## SnSc3B (space group Pm-3m)
PBEsol, quasi-harmonic to first order results
mean linear thermal expansivity at 300 K calculated with the PBEsol functional: 9.1 ppm/°C
mean linear CTE (300–1000 K, PBEsol): 9.9 ppm/°C
thermodynamic Gruneisen parameter γth from PBEsol at T = 300 K: 1.28

## cubic perovskite KBiO3 (space group Pm-3m)
r2SCAN results
current spin polarisation (positive for majority spin): 0.0 %
smallest principal value of the plasma frequency tensor: 2.52 eV
plasma frequency maximized over polarization directions: 2.52 eV
ρλ product: 34.7 10⁻¹⁶ Ω m²
ρλ along the best axis: 34.7 10⁻¹⁶ Ω m²
worst-axis ρλ product: 34.7 10⁻¹⁶ Ω m²

## Pd4RbH3 (space group P4/mmm)
PBEsol results
theoretical band gap: 0.0 eV

## WNbCsO6 (space group P41)
BEEF-vdW results
ρ_calc: 5.66 g cm⁻³